MoC in P-6m2, iron atom occupying a carbon lattice site (Fe_C), rich limits set by the pure elements or spontaneous vacancies, ignoring other compounds / r²SCAN (remark: not checked against measurements) / solution energy of Fe under Mo-rich conditions, relative to bulk Fe 4.55 eV / solution energy of Fe under C-rich conditions, relative to bulk Fe 4.98 eV
Ni2Si in Pnma, helium interstitial (He_i), most stable site, He next to 2 Ni, host Ni displaced off the lattice sites, He taken from He gas / r2SCAN+rVV10 on rescaled r2SCAN geometries (remark: not checked against measurements) / dissolution energy neglecting zero-point vibrations 4.83 eV / heat of solution with the ZPE correction calculated in r2SCAN 4.95 eV